the Y-Pd-Co compound Y$_2$Pd$_2$Co in Immm (at p = 15 GPa) was studied in MS1, where its density of electronic states g(E) within roughly 0.2 eV on either side of the Fermi level equals 0.756 states/eV per atom.
Within optPBE-vdW, the Hf-Re-Fe compound Hf$_2$Re$_3$Fe in R$\bar{3}$m is found to have a density of electronic states g(E) within roughly 0.2 eV on either side of the Fermi level of 0.899 states/eV per atom, a near-E$_F$ spin polarization of -15.06 % and a largest atomic spin magnetic moment of 1.978 μB.